Simulation summary

Formula & Symmetry & Case & Functional & Workfunction [eV] & measured \\
\hline
AlMn$_2$CrNb$_3$Si$_2$(140) surface & Amm2 & - & r2SCAN & 4.24 & - \\
Cu3AsTe4 & I-42m & (102) surface & r2SCAN+rVV10 & 5.14 & - \\
Nb$_4$TiTe$_2$S$_6$(01$\bar{2}$) surface & P$\bar{1}$ & - & r2SCAN & 5.11 & - \\
L12 Ni3Ge & Pm-3m & (211) surface & r2SCAN & 4.64 & - \\
Co2AsP & P21/m & (10-1) surface & r2SCAN & 5.31 & - \\
VCr$_2$MnTe$_4$(111) surface & P$\bar{1}$ & - & r2SCAN & 4.87 & - \\
MoTaC(31$\bar{1}$) surface & C2/m & - & r2SCAN & 4.36 & - \\
C11b NbSi$_2$(105) surface & I4/mmm & - & r2SCAN & 4.35 & NbSi2 (P6222): work function 4.2 eV \\
Co$_2$TaZr(100) surface & P2$_1$/m & NM calculation & PBEsol & 2.87 & - \\
Nb2Fe & I4/mmm & (213) surface & r2SCAN & 3.82 & - \\
MnTi$_{10}$HfB$_{24}$(043) surface & Cmmm & - & r2SCAN & 4.43 & - \\
SrAs$_3$(201) surface & C2/m & - & r2SCAN & 4.14 & - \\
Co$_2$Mg$_3$(110) surface & P4$_1$32 & - & r2SCAN & 3.49 & - \\
MoMn2C & Pnma & (120) surface & r2SCAN & 3.82 & - \\
GaFe$_2$Nd$_6$(010) surface & Immm & - & r2SCAN & 2.69 & - \\
Cr$_2$GeC(10$\bar{1}$4) surface & P6$_3$/mmc & NM calculation & PBEsol & 4.15 & - \\